Calculated properties

Within DFT-r2SCAN, BaLa2(Te3O8)(TeO3)2 (C2/c) is found to have a quadrupole coupling size (La) of 20.9 MHz and a highest NQR line (La) of 4.03 MHz.